Calculated properties

Formula	Symmetry	System	Functional	Remark	Electron work function [eV]
PtCuAl	F-43m	(110)-oriented surface, 4.1 Å thick layer	PBEsol	-	4.71
Ru4RhAl5	P4/mmm	(101) surface, 8.7 Å film	mBEEF	-	4.04
FePt4Pd	P4/mmm	(110)-oriented surface, 5.8 Å thick layer	HISS	doubtful	5.17
YTiIr2Al	I-4m2	(100)-oriented surface, 8.0 Å thick layer	SOGGA	-	3.82
HfZrCSb	P-3m1	(11-20)-oriented surface, 5.1 Å thick layer	HSE06	-	3.88
PdNiSb	F-43m	(110)-oriented surface, 4.1 Å thick layer	HISS	doubtful	4.84
Y2ScZn	P4mm	(110)-oriented surface, 7.3 Å thick layer	HISS	-	3.01
MgLa2NbO6	R-3	(11-20) surface, 8.6 Å film	PBEsol	-	3.31